According to DFT-PBE, Mg2Rh2AgCd (P-3m1) has an average volume per atom of 16.5 A^3/atom.
According to DFT-r2SCAN, orthorhombic ordered Na0.5Li0.5Pt (Imm2) has an average volume per atom of 15.2 A^3/atom.
According to r2SCAN+rVV10, cubic K2NaAlH6 (Fm-3m) has an average volume per atom of 12.8 A^3/atom.
At the DFT-r2SCAN level, tetragonal Fe2Pd5In (P4/mmm) shows an average volume per atom of 14.9 A^3/atom.
At the DFT-r2SCAN level, tetragonal Na2MgGeS4 (I-4) shows an average volume per atom of 23.8 A^3/atom.
At the vdW-DF-cx level, orthorhombic PbSnS2 (Pmn2_1) shows an average volume per atom of 25.1 A^3/atom.
According to DFT-r2SCAN, tetragonal PdAgPb4 (I422) has an average volume per atom of 24.8 A^3/atom.
According to DFT-r2SCAN, hexagonal ThRh3B (P-6m2) has an average volume per atom of 15.5 A^3/atom.
According to DFT-r2SCAN, Th2RhAu (Fm-3m) has an average volume per atom of 24.1 A^3/atom.
According to DFT-r2SCAN, trigonal RbGeIO6 (P312) has an average volume per atom of 15.7 A^3/atom.
According to DFT-r2SCAN, triclinic Cs12Zr6AsF33 (P1) has an average volume per atom of 20.9 A^3/atom.
At the DFT-PBEsol level, tetragonal Rb2(N3)Br (I4/mmm) shows an average volume per atom of 24.0 A^3/atom.